Simulation summary

cubic PbZrO3 in Pm-3m was studied in PET-MAD-S 1.6 (machine-learned potential), where its shear modulus (Hill average) equals 83.93 GPa, its Young's modulus (Hill average) equals 216.1 GPa, its elastic constant C11 equals 325.0 GPa, its elastic constant C12 equals 91.25 GPa and its elastic constant C44 equals 67.07 GPa. Experimentally, PbZrO3 (Pm-3m) has a C11 of 212.3 GPa (cubic perovskite, single crystal, paraelectric phase, about 151 K above the antiferroelectric transition, Brillouin light scattering) and a C44 of 62.6 GPa (cubic perovskite, single crystal, paraelectric phase, close to the antiferroelectric transition temperature, Brillouin light scattering).